Computed values

DFT-r2SCAN gives Cs₄HgGa₁₂Sb₆P₄ (R-3) a bulk modulus B of 48 GPa.
DFT-r2SCAN predicts that Hf₂BeB₃ (Fmmm) has a bulk modulus B of 220 GPa.
DFT-r2SCAN gives Mg2Ge3O8 (P63mc) a bulk modulus B of 163 GPa.
DFT (LDA) gives Nb₁₂SnGe₃ (Fm-3) a bulk modulus B of 192 GPa.
DFT-r2SCAN gives Al₃Si₉O₃N₁₃ (P6₃/m) a bulk modulus B of 228 GPa.
r²SCAN+rVV10 predicts that RbPbF₃ (R3c) has a bulk modulus B of 34 GPa.
DFT-r2SCAN predicts that LuBiCl6 (R3) has a bulk modulus B of 9 GPa.
DFT-PBEsol predicts that ScTiRu₂ (P4/mmm) has a bulk modulus B of 192 GPa.